harmonic transition-state theory on rev-vdW-DF2 predicts that the dissociation of adsorbed CCHCHCHC to adsorbed CHCHC and CHC on Sc/Si-terminated ScSi(010) (c < a < b setting) (remark: this method missed its lab check on barriers; a much lower path may exist) has a log10 k_fwd (s⁻¹) at 200 °C of -4.2, a log10 k_fwd (s⁻¹) at 300 °C of -1.1, a log10 k_fwd (s⁻¹) at 400 °C of 1.1 and a log10(k_rev/s⁻¹) at 300 °C, per site at unit coverages of 2.2.
harmonic transition-state theory on RPBE//rev-vdW-DF2 predicts that the reaction Ir(acac)(CO)2* → Ir(CO)2* + acac* on Ir(111) precovered with 5.6 NH per nm² (1.61 nm² cell, acac: acetylacetonate) (remark: the layer has a lower arrangement that the search missed; the barrier may be far too high, as the path may not begin at the reactant's lowest pose; the layer rearranges into a higher form than its reference, and a lower one may exist; the search may have missed a lower arrangement of the layer; DFT didn't follow the whole path; may be too fast, as any rise to the separated fragments isn't counted) has a log10 k_fwd (s⁻¹) at 200 °C of -9.1, a log10 k_fwd (s⁻¹) at 300 °C of -5.2, a log10 k_fwd (s⁻¹) at 400 °C of -2.4 and a log10 of the reactive sticking probability at 300 °C, assuming no blocking by the layer of -24.2.
harmonic transition-state theory on r2SCAN+rVV10//rev-vdW-DF2 gives the reaction AlClF2* → AlClF* + F* on Al-terminated D023-ZrAl3(110) (remark: the same calculation in rev-vdW-DF2 missed its lab check on barriers) a log10 k_fwd (s⁻¹) at 200 °C of 6.8, a log10 k_fwd (s⁻¹) at 300 °C of 7.9, a log10 k_fwd (s⁻¹) at 400 °C of 8.7, a log10(k_rev/s⁻¹) at 300 °C, per site at unit coverages of 10.2 and a log10 of the fraction of gas-phase collisions with the surface that lead to reaction at 300 °C of 0.0.
harmonic transition-state theory on optB88-vdW//rev-vdW-DF2 predicts that the reaction HCOOH* → CHOH* + O* on Mo(110) precovered with 6.2 O per nm² (1.12 nm² cell) (remark: the same calculation in rev-vdW-DF2 missed its lab check on clean surfaces' barriers; the barrier may be too high, as the path starts above the reactants' lowest state) has a log10 k_fwd (s⁻¹) at 200 °C of 8.8, a log10 k_fwd (s⁻¹) at 300 °C of 9.6 and a log10 k_fwd (s⁻¹) at 400 °C of 10.1.
harmonic transition-state theory on rev-vdW-DF2 predicts that RuCl4* → RuCl3* + Cl* on Ru(0001) precovered with 7.9 NH/nm² (in-plane cell area 1.02 nm²) (remark: this method missed its lab check on clean surfaces' barriers; no saddle, and the path may rise further; may be too fast, as any rise to the separated fragments isn't counted) has a log10 k_fwd (s⁻¹) at 200 °C of 10.2, a log10 k_fwd (s⁻¹) at 300 °C of 10.7, a log10 k_fwd (s⁻¹) at 400 °C of 11.1 and a log10 of the reactive sticking probability at 300 °C, assuming no blocking by the layer of 0.0.
harmonic transition-state theory on r2SCAN+rVV10//rev-vdW-DF2 predicts that the dissociation of Si2Cl6* into SiCl2SiCl3* and Cl* on the Si-terminated C54 TiSi2(111) surface precovered with 8.8 Br atoms/nm² (in-plane cell area 1.36 nm²) (remark: the same calculation in rev-vdW-DF2 missed its lab check on clean surfaces' barriers; the surface itself rearranges; the layer rearranges into a lower form than its reference; the layer has a lower arrangement that the search missed; the barrier may be too high, as the path starts above the reactants' lowest state; counts from the reactant's rearranged layer; the top may be too high, as its layer is in a higher form than the reactant's; the search may have missed a lower arrangement of the layer; may include a further rebuilding of the surface; the layer is metastable; the barrier may be too low, as DFT didn't follow the whole path; may be too fast, as any rise to the separated fragments isn't counted) has a log10 k_fwd (s⁻¹) at 200 °C of -23.3, a log10 k_fwd (s⁻¹) at 300 °C of -17.0 and a log10 k_fwd (s⁻¹) at 400 °C of -12.5.
harmonic transition-state theory on rev-vdW-DF2 predicts that the reaction AlHF2* → AlHF* + F* on Al/Ru-terminated RuAl(110) (remark: this method missed its lab check on barriers) has a log10 k_fwd (s⁻¹) at 200 °C of 8.0, a log10 k_fwd (s⁻¹) at 300 °C of 8.9, a log10 k_fwd (s⁻¹) at 400 °C of 9.6, a log10(k_rev/s⁻¹) at 300 °C, per site at unit coverages of 12.6 and a log10 of the fraction of gas-phase collisions with the surface that lead to reaction at 300 °C of 0.0.
harmonic transition-state theory on optB88-vdW//rev-vdW-DF2 gives Al(CH3)Cl* dissociation into AlCl* and CH3* on Rh(100) (remark: the same calculation in rev-vdW-DF2 missed its lab check on barriers; the saddle is mainly another motion than the bond's breaking) a log10 k_fwd (s⁻¹) at 200 °C of 9.1, a log10 k_fwd (s⁻¹) at 300 °C of 9.6, a log10 k_fwd (s⁻¹) at 400 °C of 9.9 and a log10(k_rev/s⁻¹) at 300 °C, per site at unit coverages of 6.4.
harmonic transition-state theory on optB88-vdW//rev-vdW-DF2 predicts that SiFCH3* → SiCH3* + F* on the Mo/Si-terminated (110) surface of tetragonal MoSi2 (remark: the same calculation in rev-vdW-DF2 missed its lab check on barriers) has a log10 k_fwd (s⁻¹) at 200 °C of 6.8, a log10 k_fwd (s⁻¹) at 300 °C of 7.8, a log10 k_fwd (s⁻¹) at 400 °C of 8.4 and a log10(k_rev/s⁻¹) at 300 °C, per site at unit coverages of 8.3.
harmonic transition-state theory on rev-vdW-DF2 gives the reaction SiH3Cl* → SiH2Cl* + H* on Si-terminated NbSi2(10-12) precovered with 6.5 Br per nm² (1.53 nm² cell) (remark: this method missed its lab check on clean surfaces' barriers; the surface itself rearranges; the layer rearranges into a higher form than its reference, and a lower one may exist; getting through the layer probably has a higher barrier) a log10 k_fwd (s⁻¹) at 200 °C of 4.3, a log10 k_fwd (s⁻¹) at 300 °C of 5.4, a log10 k_fwd (s⁻¹) at 400 °C of 6.3, a log10(k_rev/s⁻¹) at 300 °C, per site at unit coverages of 7.0 and a log10 of the reactive sticking probability at 300 °C, assuming no blocking by the layer of -7.7.
harmonic transition-state theory on r2SCAN+rVV10//rev-vdW-DF2 predicts that the reaction Al(dmap)(CH3)2* → Al(CH3)2* + dmap* on Al/Cu-terminated θ-CuAl2(101) (dmap: 1-dimethylamino-2-propoxide) (remark: the same calculation in rev-vdW-DF2 missed its lab check on barriers; DFT didn't follow the whole path) has a log10 k_fwd (s⁻¹) at 200 °C of 2.9, a log10 k_fwd (s⁻¹) at 300 °C of 4.6, a log10 k_fwd (s⁻¹) at 400 °C of 5.8, a log10(k_rev/s⁻¹) at 300 °C, per site at unit coverages of 5.4 and a log10 of the fraction of gas-phase collisions with the surface that lead to reaction at 300 °C of -0.1.
harmonic transition-state theory on rev-vdW-DF2 predicts that SiBrCH3* → CH3* + SiBr* on the Si-terminated HfSi(210) surface (b < c < a) (remark: this method missed its lab check on barriers) has a log10 k_fwd (s⁻¹) at 200 °C of -1.3, a log10 k_fwd (s⁻¹) at 300 °C of 1.2, a log10 k_fwd (s⁻¹) at 400 °C of 2.9 and a log10(k_rev/s⁻¹) at 300 °C, per site at unit coverages of 7.9.